{"formula": "P4mm PbZr₀.₅Ti₀.₅O₃(001) ferroelectric capacitor with SrO-terminated SrVO₃(001) top and bottom electrodes in short circuit", "case": "17 cation planes thick, ending in (Zr,Ti)O2, ordered alloy, cubic perovskite SrVO3 strained to fit the film, abrupt single-domain model, planes counted from the interface that the polarization points away from", "xc": "r2SCAN+rVV10", "remark": "not checked against measurements", "out-of-plane polar off-centering of cations relative to anions in cation plane 13 [angstrom]": 0.28, "out-of-plane polar off-centering of cations relative to anions in cation plane 14 [angstrom]": 0.38, "out-of-plane polar off-centering of cations relative to anions in cation plane 15 [angstrom]": 0.28, "out-of-plane polar off-centering of cations relative to anions in cation plane 16 [angstrom]": 0.37, "out-of-plane polar off-centering of cations relative to anions in cation plane 17 [angstrom]": 0.23}